α-cristobalite SiO2(101) with 4.9 single silanols per nm², etch step (*O)3SnF + HCl(g) → (*O)2SnClF···*OH (HCl adding across the Sn-O back bond; Sn in place of the reacting Si atom), 1.63 nm² cell; transition-state theory on HSE06-D3(BJ)//r2SCAN+rVV10 (remark: r2SCAN+rVV10 missed its lab check on barriers); log10 of the elementary-step rate per free surface site in s⁻¹ from the gas at p = 1 Torr and T = 250 °C: 4.1; log10 of the elementary-step rate per free surface site in s⁻¹ from the gas at p = 1 Torr and T = 600 °C: 3.5; log10 of the forward rate constant (s⁻¹) at 25 °C, starting from the adsorbed reactant: 7.6; log10 of the forward rate constant (s⁻¹) at 250 °C, starting from the adsorbed reactant: 9.5; log10 of the forward rate constant (s⁻¹) at 600 °C, starting from the adsorbed reactant: 10.5